1. amorphous indium gallium oxide with an atomic In:Ga ratio of 1:1, In atom (bonded to 6 O; 3.63 Å from the defect) at an O vacancy (charge 0; the missing O was bonded to 3 In; nearest metals In at 1.8 Å, In at 2.0 Å, In at 2.0 Å, Ga at 3.2 Å and In at 3.6 Å): LAK on r²SCAN geometries (remark: such values missed their lab check, which had only other elements; a learned potential made the glass) quadrupole coupling C_Q of ¹¹⁵In -403 MHz